Calculated properties

Mg$_{2}$Cd$_{2}$S$_{3}$Se (No. 156) by PBEsol+D3 → CBM effective mass 0.17 m_e